{"formula": "In3Se4", "sg": "R-3m", "case": "Na_In center (6-fold site), 1 of 12 replaced", "xc": "r2SCAN+D3(BJ)", "remark": "doubtful", "substitutional energy [eV]": -1.47}
{"formula": "MgPt2Zn2Ga2", "sg": "R-3m", "case": "Ni_Pt center, 1 of 8 replaced", "xc": "r2SCAN+rVV10", "substitutional energy [eV]": 1.15}
{"formula": "Rb2PdI2Br4", "sg": "I4/mmm", "case": "Se_Br center, 1 of 16 replaced", "xc": "DFT-HSE06", "remark": "doubtful: it includes the strain energy of another functional's geometry", "substitutional energy [eV]": 1.69}
{"formula": "zinc blende BeSe", "sg": "F-43m", "case": "Ge_Se center, 1 of 27 replaced", "xc": "PET-OMat-S (machine-learned potential)", "substitutional energy [eV]": 4.54}
{"formula": "SnS2", "sg": "I4_1/amd", "case": "Rh_Sn center, 1 of 8 replaced", "xc": "vdW-DF-C09", "substitutional energy [eV]": 0.07}
{"formula": "Ba3AlSb2O9", "sg": "P-3m1", "case": "C_O center (next to 2 Sb), 1 of 18 replaced", "xc": "MACE-MPA-0 (machine-learned potential)", "substitutional energy [eV]": 6.61}
{"formula": "Li4SeO5", "sg": "C2/c", "case": "S_Se center, 1 of 4 replaced", "xc": "SCAN", "remark": "doubtful: it includes the strain energy of another functional's geometry", "substitutional energy [eV]": -1.64}
{"formula": "melilite-type Ba2MgGe2O7", "case": "Cl_O center (next to 1 Ge), 1 of 14 replaced", "xc": "DFT (LDA)", "remark": "doubtful: it includes the strain energy of another functional's geometry", "substitutional energy [eV]": 3.17}
{"formula": "Zr5P2S4", "sg": "R-3m", "case": "Se_P center, 1 of 6 replaced", "xc": "r2SCAN-L", "remark": "doubtful: it includes the strain energy of another functional's geometry", "substitutional energy [eV]": 0.49}
{"formula": "LaCuO3", "sg": "R-3c", "case": "Re_Cu center, 1 of 8 replaced", "xc": "PET-MAD-S 1.6 (machine-learned potential)", "substitutional energy [eV]": -4.68}
{"formula": "CdAs4", "sg": "P2_1/c", "case": "Pb_As center (4-fold site), 1 of 24 replaced", "xc": "DFT-PBEsol", "substitutional energy [eV]": 0.56}
{"formula": "AgHS", "sg": "C2/m", "case": "Se substituting for S, 1 in 16", "xc": "optB88-vdW", "remark": "doubtful: it includes the strain energy of another functional's geometry", "substitutional energy [eV]": 0.64}